Computed values

crystal; symmetry; case; theory; remark; result
Ti-site-substituted CaTiO3 in the perovskite structure (2 Hf per 8 f.u.); -; SQS, no configurational averaging, zero stress, space group: P21; r²SCAN+rVV10; not checked against measurements; largest displacement of O from its ideal site 0.64 Å
h-BN-like Al0.75Sc0.25N with 2.08% Lu substitution on the cation sublattice, layers constrained to be planar; -; stress-free, Al35Sc12LuN48 SQS supercell, one configuration; DFT-LDA; not checked against measurements; "lattice constant a 3.388 Å; lattice constant c 4.213 Å"
aqueous cleavage of the Si-N bond of Si(OH)3-NH2 (a cluster model of silicon nitride) by acetic acid; -; explicit solvation by 3 further H2O, 1 mol dm⁻³ etchant, by an associative mechanism; B3LYP-D4/C-PCM; "this method missed its lab check; ωB97M-V's Si-N barriers are far below those from measured etch rates"; Gibbs energy rise at 25 °C (between the two points that set ωB97M-V's barrier) 19.2 kJ/mol
dissociative electron attachment to gas-phase WClBr2 yielding Br⁻ and WClBr; -; -; ωB97M-V//ωB97X-D3(BJ); "not checked against measurements; a ground state's spin is unsure"; thermochemical threshold energy at 0 K 0.50 eV
Ga1 In1 O4 Zn1; R3m; Sb_In center, ordered approximant, +2 charged defect, excl. free-carrier scattering, directional avg.; PBEsol (partly with r²SCAN force constants) + T-matrix and Boltzmann transport; "the same calculation in r2SCAN missed its lab check on dopants that give free carriers; the defect's scattering is probably a little low; the real, disordered material conducts heat much less well"; "lattice thermal conductivity at 300 K (1e17 defects/cm³) 23.2 W/(m K); lattice thermal conductivity at 300 K (1e18 defects/cm³) 23.2 W/(m K); lattice thermal conductivity at 300 K (1e19 defects/cm³) 23.0 W/(m K); lattice thermal conductivity at 300 K (1e20 defects/cm³) 21.2 W/(m K); lattice thermal conductivity at 300 K (1e21 defects/cm³) 14.9 W/(m K)"
A15 V3Sb; Pm-3n; relaxed using the r2SCAN functional; r²SCAN + spin-orbit coupling; -; product ρλ of resistivity and mean free path (constant mean free path) 31.7 ×10⁻¹⁶ Ω m²
gas-phase reaction Ru(C2H5)Cp(CO) + SiH(OSiH3)3 → RuH(Si(OSiH3)3)(C2H5)Cp(CO); -; "second reactant: a molecular model of a hydride; surface modeled: silica"; PW6B95-D3(BJ)//ωB97X-D3(BJ); "not checked against measurements; the bond is only partly broken in the product"; reaction enthalpy at 298 K -105.2 kJ/mol
ceria (CeO2); Fm-3m; Zn on Ce's site; HSE06 hybrid DFT; "r2SCAN misplaces the host's 4f levels; a charge may not be stable; the host's gap may be too narrow"; "transition level above valence band (+4/+3) 1.03 eV; transition level below conduction band (+4/+3) 2.60 eV; transition level above valence band (+3/+2) 1.25 eV; transition level below conduction band (+3/+2) 2.38 eV; transition level above valence band (+2/+1) 1.31 eV; transition level below conduction band (+2/+1) 2.32 eV"
porous low-k organosilicate glass (SiCOH) with two methyl groups per three Si atoms (simulated as Si27C18O45H54); -; reaction Si-O + HCl → Si-Cl + H-O of one molecule with one Si-O bond, representative scissile bond of 1.62 Å, attacked Si center bearing 3 O and 1 C, departing O 2-fold coordinated by Si with a bond angle of 141°; rev-vdW-DF2 on r²SCAN+rVV10 geometries; "not checked against measurements; the glass is a bond-switching model"; energy of the molecule beside the bond before it reacts (relative to the free gas and the empty glass) -0.34 eV
amorphous In-Ga-Zn oxide (In:Ga:Zn = 1:1:4); -; "O atom (bonded to 4 Zn; 3.64 Å from the defect) at an O vacancy holding one H (charge +1; as H on metal; the missing O was bonded to 4 Zn; nearest metals Zn at 2.1 Å, Zn at 2.3 Å, Zn at 2.4 Å, Zn at 2.6 Å and Zn at 3.3 Å)"; r2SCAN meta-GGA; "such values missed their lab check; a learned potential made the glass; includes a lasting rearrangement of the glass"; "quadrupole coupling C_Q of ¹⁷O 1.14 MHz; field-gradient asymmetry η 0.46"
β-Si3N4(0001) surface with 6.0 OH groups and 6.0 NH groups per nm²; -; etch step (*N)2(*NH)Si(OH) + HF(g) + NH3(g) → (*N)2SiF(OH)···*NH2 + NH3(g) (HF adding across the Si-N back bond (to *NH), with NH3 as the proton's relay), supercell cross-section 1.50 nm²; r²SCAN+rVV10; the surface is metastable, as it has a lower form; "length of the new Si-F bond in the product 1.70 Å; length of the new N-H bond in the product 1.03 Å"
hydroxylated m-ZrO2(-111), bridging OH coverage 4.5 nm⁻²; -; reaction O-H* + Zr(NMe2)4 → O-Zr(NMe2)3* + HNMe2 (Zr(NMe2)4 = tetrakis(dimethylamido)zirconium), simulation cell cross-section 1.33 nm²; optB88-vdW//r²SCAN+rVV10; "r2SCAN+rVV10 missed its lab check on barriers; a lower path may exist; includes a rearrangement of the surface"; activation barrier (from the adsorbed state) 0.49 eV
two-atom system of uncharged K and Ca in free space; -; lowest electronic state found, unrestricted calculation; scalar-relativistic MP2; unlike r2SCAN's; "net number of unpaired spins (0.25 Å apart) 1; net number of unpaired spins (0.7 Å apart) 1; net number of unpaired spins (1.1 Å apart) 1"
SiH3(NEt2) adsorbed on Si(100)-(2×1), with one OH and one H on each dimer, and every OH on the same side of the row; -; molecularly adsorbed at 0.85 per nm²; ωB97M-V//r²SCAN+rVV10; not checked against measurements; adsorption energy (negative if bound) -0.68 eV
alpha-quartz SiO2; P3221; V_Si center, charge -3, spin 1/2, about C1 symmetry, nucleus: Si with 4 O at 1.57 to 1.66 Å, 3.75 Å from the atom with the most spin; PBEsol on HSE06 geometries; "HSE06, which gave the structure, may spread the hole too far; the isotropic part lacks core polarization"; "isotropic ²⁹Si hyperfine coupling a -29.2 MHz; axial ²⁹Si hyperfine coupling b (A∥ = a + 2b) -4.98 MHz"
wurtzite AlN co-doped with Ca (8.33% of cation sites) and Si (8.33% of cation sites); -; (0001) film, in-plane biaxial strain +1%, a single quasi-random Al40Ca4Si4N48 configuration; DFT-LDA; not checked against measurements; "static permittivity perpendicular to c (at fixed strain) 8.90; static permittivity along c (at fixed strain) 10.60"
B-Ta2O5; C2/c; Cl on O's site, on the 4e site with 2 Ta neighbours at a mean 1.91 Å; DD-RSH-CAM; this method missed its lab check on levels; "zero phonon line (hole capture at charge 0) 5.14 eV; relaxation energy (hole capture at charge 0) 0.81 eV; mean phonon energy (hole capture at charge 0) 85 meV; lower bound on the Huang Rhys factor (hole capture at charge 0) 9.5; classical barrier to nonradiative capture (hole capture at charge 0) 5.82 eV; emission peak if radiative (hole capture at charge 0) 4.33 eV"
AlH2Br on the mixed aluminum/scandium-terminated Al3Sc (111) surface; -; -; rev-vdW-DF2; "this method missed its lab check; some starts fell apart, so it may be short-lived"; "adsorption energy (negative if bound) -1.75 eV; formation energy (against Al(s), HBr(g) and H2(g)) -1.92 eV"
Y,Ce-codoped m-Hf0.5Zr0.5O2 (P21/c), 6.25% Y and 3.12% Ce per cation site, compensating V_O on 1.56% of O sites; -; stress-free, Zr15Hf14Y2CeO63 SQS supercell, one configuration; HSE06 hybrid DFT; not checked against measurements; calculated band gap (counting any defect levels) 3.9 eV
SiCl3N(C(CH3)(NCH(CH3)2))(CH(CH3)2) on a CoSi(100) surface with Co and Si atoms in its terminating layer; -; -; RPBE//rev-vdW-DF2; "the same calculation in rev-vdW-DF2 missed its lab check; a lower, chelated state may have been missed"; "adsorption energy (negative if bound) 0.98 eV; formation energy (against CH4(g), NH3(g), SiH4(g), HCl(g) and H2(g)) 7.11 eV"
tetragonal (P42/nmc) HfO2 with Y on 12.5% of the cation sites and compensating vacancies on 3.12% of the O sites, with the dopants filling adjacent cation planes in turn, normal to the polar phase's a axis; -; variable-cell relaxation to zero stress, Hf28Y4O62 supercell; HSE06 on r²SCAN+rVV10 geometries; "not checked against measurements; the tetragonal cell is distorted, and is tetragonal only on average"; calculated band gap (counting any defect levels) 6.0 eV
V_O in a-In-Ga-Zn-O (In:Ga:Zn = 1:2:1); -; structure 8, 171 atoms per cell; HSE06 (relaxed in HSE06) + transition-state theory with r²SCAN prefactors; "a learned potential made the glass; not checked against measurements; the highest saddle's energy is only estimated; corrected for the glass's own relaxation"; "log10 of the defect's diffusivity in cm²/s (charge +2, at 100 °C) -19.2; log10 of the defect's diffusivity in cm²/s (charge +2, at 200 °C) -15.5; log10 of the defect's diffusivity in cm²/s (charge +2, at 300 °C) -13.0; log10 of the defect's diffusivity in cm²/s (charge +2, at 400 °C) -11.3"
Nb5Ni4P4; I4/m; r2SCAN structure; r²SCAN + Boltzmann transport with a constant mean free path; "this method missed its lab check; a component's sign depends on the scattering that is assumed"; "ordinary weak-field Hall coefficient at 295 K (negative if electron-like) (field along a) 1.26 ×10⁻¹⁰ m³/C; ordinary weak-field Hall coefficient at 295 K (negative if electron-like) (field along c) 2.81 ×10⁻¹⁰ m³/C; ordinary weak-field Hall coefficient at 295 K (negative if electron-like) (averaged over directions) 1.77 ×10⁻¹⁰ m³/C"
a-Al2O3 (7.2 OH/nm²); -; "band of the bend of OH bonded to two Al (the 2nd highest in wavenumber of 6 such; one mode per cell), supercell cross-section 1.1 nm²"; r²SCAN+rVV10; "such values missed their lab check in r2SCAN+rVV10; one small patch, and a learned potential made the glass"; "harmonic wavenumber 1078 cm-1; harmonic wavenumber with D in place of H 811 cm-1"
a-InGaZnO (In:Ga:Zn = 1:3:2); -; "Zn atom (bonded to 4 O; 3.18 Å from the defect) at an O vacancy holding one H (charge -1; as H on metal; the missing O was bonded to 1 In, 1 Ga and 1 Zn; nearest metals Zn at 1.5 Å, Ga at 1.6 Å, In at 2.4 Å, Ga at 3.1 Å and Zn at 3.3 Å)"; r2SCAN meta-GGA; "not checked against measurements; a learned potential made the glass; the structure isn't a minimum in HSE06; metals trap two of the electrons, and in HSE06 such forms are almost never as stable as charge +1; without the cell's charged background, about 0.2 eV higher per unit of positive charge; with the core hole its sign may differ"; "initial-state Zn 1s binding-energy shift (relative to its element's mean in the defect-free film) 0.09 eV; initial-state Zn 1s binding-energy shift (relative to the same atom without the defect) 0.10 eV"
hydroxyl-covered anatase TiO2(001) with a terminal OH density of 4.7 × 10¹⁴ cm⁻²; -; "C atom (in C9H21O6Ti; bonded to H, O and 2 C; one of 2 alike) of the adsorbed product of the step O-Ti(OiPr)3* + O3 → O-Ti(OiPr)2(OCMe2-OOOH)* (earlier: Ti(OiPr)4 binds at O-H and loses OiPr as iPrOH), θ = 0.78 nm⁻²"; PBEsol ΔSCF on r²SCAN+rVV10 geometries; "not checked against measurements; the real surface's full reconstruction is left out; the product may have lower forms"; core-level C 1s binding-energy shift (relative to C bonded to H, O and 2 C in gaseous Ti(OiPr)4) -0.60 eV
D023 Al3Zr; I4/mmm; Strukturbericht D0_23; r²SCAN + Boltzmann transport; this method missed its lab check; "phonon-limited resistivity at 373 K (along a) 11.1 μΩ cm; phonon-limited resistivity at 373 K (along c) 21.8 μΩ cm; phonon-limited resistivity at 373 K (averaged over directions) 13.3 μΩ cm"
NiAl; Pm-3m; (5 -1 1) surface, unreconstructed, vicinal to Al-ended (100), lowest-energy edge termination in PBEsol at midway chemical potentials, whose least coordinated atom is Al with 7 neighbours, with 1 fewer Al atom per period than the crystal and its terraces would have; DFT (PBEsol); not checked against measurements; work function 4.2 eV
wurtzite GaN with Mg on 16.7% of the cation sites and Si on 16.7% of the cation sites; -; (0001) film at -2% biaxial strain, one quasi-random Ga32Mg8Si8N48 cell; DFT (PBEsol); the same calculation in r2SCAN+rVV10 missed its lab check; "optical permittivity perpendicular to c 5.35; optical permittivity along c 5.67"
Σ11 (332)[1-10] symmetric tilt grain boundary in diamond-cubic C; -; -; DFT (PBEsol); not checked against measurements; grain boundary energy 2.275 J/m²
NH2* + O* → NH* + OH* on Si-terminated NbSi2(10-12); -; -; optB88-vdW//rev-vdW-DF2; "not checked against measurements; the surface itself rearranges"; reaction energy (each species adsorbed separately) 0.48 eV
the reaction Ru(CH3)Cp(CO)2(g) + 8 CH3CH(CH3)OH(g) → Ru(s) + 8 CH3C(CH2)OH(g) + 2 CO(g) + 6 CH4(g); -; -; rev-vdW-DF2; this method missed its lab check, putting depositions too far uphill; "electronic reaction energy 4.66 eV; reaction free energy with each gas at 1 bar (200 °C) -1.04 eV; reaction free energy with each gas at 1 bar (300 °C) -2.07 eV; reaction free energy with each gas at 1 bar (400 °C) -3.10 eV"